We ran PW91 on MnPdPt3Ni3 (P4mm) and found that its density of electronic states g(E) within roughly 0.2 eV on either side of the Fermi level is 1.291 states/eV per atom, its spin polarization ratio near the Fermi energy is -3.48 % and its max. atomic spin moment ms is 3.143 Bohr magnetons.

We ran optB88-vdW on SnPbZrNbO6 (Imm2) (+3% uniaxial strain along [100], other dimensions held) and found that its density of electronic states g(E) within roughly 0.2 eV on either side of the Fermi level is 0.263 states/eV per atom.

When Pb₂GaBiO₆ (P4/mmm, No. 123) is calculated with WC (remark: doubtful), the density of electronic states g(E) within roughly 0.2 eV on either side of the Fermi level is 0.096 states/eV per atom.

We ran PBEsol on FeGa₂Se₄ (I4̄2m, No. 121) and found that its density of electronic states g(E) within roughly 0.2 eV on either side of the Fermi level is 0.347 states/eV per atom, its spin polarization ratio near the Fermi energy is -99.88 % and its max. atomic spin moment ms is 3.133 Bohr magnetons.